CH3CH2I adsorbed on Mo(110) precovered with 2.9 (CH3)3CN per nm² (1.75 nm² cell) was studied in r²SCAN+rVV10//rev-vdW-DF2 (remark: the same calculation in rev-vdW-DF2 missed its lab check on clean surfaces; the clean surface's cell may differ in width), where its change in adsorbate binding energy from the clean surface (positive = weakened, negative = strengthened) equals 0.41 eV. Within optB88-vdW//rev-vdW-DF2, Ru(acac)3(ads) on Ru(0001) at a precoverage of 12.6 Si nm⁻² (1.59 nm² cell, acac: acetylacetonate) (remark: the same calculation in rev-vdW-DF2 missed its lab check on clean surfaces; the surface itself rearranges; an adsorbed state may be short-lived; the layer has a lower arrangement that the search missed; the search may have missed a lower arrangement of the layer; it binds differently on the clean surface) is found to have a change in adsorbate binding energy from the clean surface (positive = weakened, negative = strengthened) of 1.95 eV.